[DFT-HSE06] BaSrLaBiO6(001) surface (space group #2), top layer O, then BaSr, O and O, from the bulk band edges: EA = 1.56 eV
[DFT-r2SCAN] aluminum(III) oxide(110) surface (space group #33), top layer AlO (out of Al5O8), then Al4O7 (out of Al5O8) and Al6O8, from the bulk band edges: EA = 1.27 eV [experimental value: Al2O3 (amorphous): electron affinity 3 eV]
[DFT-r2SCAN] AgOF(010) surface (space group #2), top layer F, then Ag, from the bulk band edges: EA = 5.16 eV
[DFT-r2SCAN] α-La2WO6(100) surface, top layer 2 O, then O, La and W, from the bulk band edges: EA = 2.97 eV
[DFT-HSE06] cotunnite-type CaH2 (space group Pnma), (101) surface, ending in CaH over H, from the bulk band edges: EA = 0.76 eV
[DFT-HSE06] Hf7ZrO16 (space group I-4m2), (101) surface, ending in 2 O over 2 O and 4 Hf, from the bulk band edges: EA = 2.02 eV
[DFT-HSE06] HgZnTe2(010) surface (space group #26), top layer HgTe, then Zn, from the bulk band edges: EA = 4.34 eV
[DFT-r2SCAN] HP-bismuth sesquioxide(10-10) surface (space group #159), top layer O, then O, from the bulk band edges: EA = 3.51 eV
[DFT-HSE06] SrCu2(BO3)2 (space group I-42m), (101) surface, ending in O over Cu, from the bulk band edges: EA = 2.47 eV
[DFT-HSE06] Ba4TiRu3O12(01-12) surface (space group #166), top layer BaO2, then O, from the bulk band edges: EA = 3.71 eV
[DFT-HSE06] Ag2HgSiTe2Se2(001) surface (space group #5), top layer half a plane of Hg, then Te, from the bulk band edges: EA = 4.40 eV
[r2SCAN+rVV10] Mg5Te4Se(10-10) surface (space group #156), top layer Mg5Te3Se2, then Mg5Te5, from the bulk band edges: EA = 3.47 eV
[r2SCAN+U] SmCoO3 (space group Pnma), (100) surface, ending in 2 O over Sm, from the bulk band edges (remark: 4f levels left out): EA = 4.82 eV
[DFT-HSE06] Cu3VTe3Se(10-11) surface (space group #160), top layer half a plane of Cu, then Te, from the bulk band edges: EA = 3.49 eV
[DFT-HSE06] LaYV2O8(101) surface (space group #119), top layer Y, then 2 O, from the bulk band edges: EA = 2.43 eV
[r2SCAN+U] SrNi2(PO4)2(001) surface (space group #2), top layer Sr, then 2 O, from the bulk band edges: EA = 1.11 eV
[r2SCAN+rVV10] La3BiSe6(010) surface (space group #36), top layer 3 Se, then Bi, from the bulk band edges: EA = 4.59 eV
[DFT-HSE06] chalcopyrite silver gallium disulfide(110) surface, top layer S, then AgGa, from the bulk band edges: EA = 4.29 eV
[r2SCAN+rVV10] Ge4Te3S (space group P2/c), (001) surface, ending in Ge over Ge and Te3S, from the bulk band edges: EA = 3.93 eV
[DFT-HSE06] sodium lithium carbonate(010) surface (space group #1), top layer Na, then O, from the bulk band edges: EA = -0.78 eV
[DFT-HSE06] Tl2Au2P2Se6(010) surface (space group #12), top layer 2 Se (out of AuSe2), then Au (out of AuSe2) and Tl2P2Se2, from the bulk band edges: EA = 4.20 eV
[r2SCAN+U] CaNi(CO3)2(0001) surface (space group #148), top layer half a plane of Ni, then CO3, from the bulk band edges: EA = 2.78 eV
[DFT-r2SCAN] Na3GaS3(100) surface (space group #14), top layer S, then Na, from the bulk band edges: EA = 1.92 eV
[DFT-HSE06] Ti3Pt4Bi2Sb2(101) surface (space group #121), top layer Pt, then Sb, from the bulk band edges: EA = 3.85 eV